{"compound": "[Cu(C3H4N2)2(OH)(H2O)2]⁺ dissolved in water", "system": "square pyramidal, doublet, ligand bound by 2 ring N, protonated at ring N ×2; ligand, in any protonation state: imidazole", "method": "B3LYP-D4/C-PCM with 12 explicit outer waters", "average distance from copper to the nitrogen donor in the ligand's ring [Å]": 1.999, "mean Cu–O(hydroxo) distance [Å]": 1.959, "average Cu–OH₂ bond length [Å]": 2.247, "n_HB donated to outer-shell waters": 6, "count of accepted hydrogen bonds from outer-sphere water": 4}